Simulation summary

Task: estimate the r2SCAN+U result for KFe5O6 in P1.
Answer: total magnetic moment per atom 0.00 μB per atom